First-principles data

1. Na2O6SeZr (R-3), -1% biaxial strain parallel to (0001): PET-OMat-S (machine-learned potential) energy relative to the unstrained cell 2.034 meV/atom, mean in-plane stress, positive in tension -2.884 GPa
2. C4H5BrClN3 (P-1), +4.5% biaxial strain parallel to (001): r2SCAN+rVV10 (remark: doubtful) hole mass (harmonic mean over directions) 2.178 m_e
3. Au2GeLaSb (P4/nmm): SCAN density of states within about 0.2 eV of the Fermi level 0.314 states/eV per atom
4. Ga3SbSe6 (P2_1/m), in the SbAs3Se6 lattice: evGW@r2SCAN computed band gap 1.64 eV
5. Ca3MgMo4O16 (C2), +3% shear strain between [001] and [010]: HSEsol computed smallest direct gap 4.262 eV
6. Mn2Ni3Pd3 (Pmmm): PBEsol magnetic moment 1.20 μB/atom
7. MoPt3Si5 (P3m1): LDA density of states within about 0.2 eV of the Fermi level 0.493 states/eV per atom
8. CaIn2Sb (P4/mmm): PET-MAD-S 1.6 (machine-learned potential) elastic constant C44 15.05 GPa, Poisson's ratio (Hill average) 0.309, longitudinal speed of sound in a polycrystal 3.215 km/s, transverse speed of sound in a polycrystal 1.689 km/s, elastic Debye temperature 187.3 K